{"compound": "amorphous InGaO_x (In/Ga = 1/5)", "system": "O atom (neighbours Ga at 1.86 Å (which has 4 O), Ga at 1.87 Å (5 O), In at 2.05 Å (5 O); 3.35 Å from the defect) at an O vacancy (charge 0; the missing O was bonded to 1 In and 2 Ga; nearest metals Ga at 1.3 Å, Ga at 1.4 Å, In at 2.6 Å, Ga at 3.3 Å and In at 3.7 Å)", "method": "HSE06 ΔSCF on r2SCAN geometries", "remark": "not checked against measurements; a learned potential made the glass", "core-level O 1s binding-energy shift (relative to its element's mean in the defect-free film) [eV]": 0.20}